DFT results

1. SrSi2 (P4332): r²SCAN (remark: without LO-TO splitting) top optical phonon 410 cm-1
2. sinoite (disilicon dinitride oxide), -1.6% biaxial strain in the (100) plane: GGA-PBEsol (remark: without LO-TO splitting) top optical phonon 1047 cm-1
3. PtAg3 (Pm-3m): HSE (remark: without LO-TO splitting) top optical phonon 173 cm-1
4. O3PtSr (Cmcm, orthorhombic): LDA (remark: without LO-TO splitting) top optical phonon 654 cm-1
5. Ga2InP3 (I-4m2, tetragonal), at 4 GPa: r²SCAN (remark: without LO-TO splitting) top optical phonon 383 cm-1
6. Pt2Se6Sn (P-3m1, trigonal), +1% biaxial strain in the (0001) plane: r2SCAN+D3(BJ) (remark: without LO-TO splitting) top optical phonon 256 cm-1
7. Al2GaN6Sc3 (P3m1, trigonal), on the lattice of In3GaAl2N6: HSE (remark: without LO-TO splitting) top optical phonon 764 cm-1
8. LaNb2O6Sr (I-42m, tetragonal): GGA-PBEsol (remark: without LO-TO splitting) top optical phonon 687 cm-1